{"formula": "OsTl2KCl8", "sg": "P2/m, No. 10", "xc": "r²SCAN+rVV10", "electron DOS effective mass [mₑ]": 4.5, "NC (300 K) [cm⁻³]": 2.4e+20, "energy distance to the next-lowest conduction band with the same spin orientation [eV]": 0.06, "hole effective mass [mₑ]": 1.2, "DOS effective mass m*_DOS (holes) [mₑ]": 2.1, "valence-band effective DOS at room temperature [cm⁻³]": 7.6e+19}
{"formula": "Hg2BaF6", "sg": "P-31m, No. 162", "xc": "r2SCAN", "electron DOS effective mass [mₑ]": 0.65, "NC (300 K) [cm⁻³]": 1.3e+19, "energy difference between the first and second conduction bands [eV]": 3.00, "hole effective mass [mₑ]": 8.7, "DOS effective mass m*_DOS (holes) [mₑ]": 11, "valence-band effective DOS at room temperature [cm⁻³]": 9.7e+20}